Computed values

a mean-field microkinetic model on r2SCAN+rVV10//rev-vdW-DF2 (worse than guessing on published processes) run on Mo(PF3)6 → SiH4 → H2 thermal ALD cycle for MoSi2 on Si-terminated hex-MoSi2(10-11), doses: 10 Pa for 2 s then 100 Pa for 10 s then 100 Pa for 10 s, with 5 s purges (remark: this model missed its lab check; no growth of MoSi2; that may be false, as this functional puts deposition too far uphill) finished: net per-cycle Mo growth at 100 °C = 0.00 atoms/nm², net per-cycle Si growth at 100 °C = 0.00 atoms/nm², net per-cycle Mo growth at 200 °C = 0.00 atoms/nm², net per-cycle Si growth at 200 °C = 0.00 atoms/nm², net per-cycle Mo growth at 300 °C = 0.00 atoms/nm², net per-cycle Si growth at 300 °C = 0.00 atoms/nm²
a mean-field microkinetic model on optB88-vdW//rev-vdW-DF2 (worse than guessing on published processes) run on thermal-mode ALD of Mo5Si3, step 1 MoF5, step 2 SiH3N(CH3)2, on the Si-terminated Mo5Si3(110) growth surface, doses: 10 Pa for 2 s then 100 Pa for 10 s, with 5 s purges (remark: this model missed its lab check; growth from the precursor alone may be false; some by-products' volatility is assumed; saturation is unsure, as dense layers rebuild the surface; no growth of Mo5Si3, with solid C favoured; that may be false, as this functional puts deposition too far uphill; the amount may depend on the film's assumed reach) finished: net per-cycle Mo growth at 300 °C = 0.13 atoms/nm², net per-cycle Si growth at 300 °C = 0.25 atoms/nm²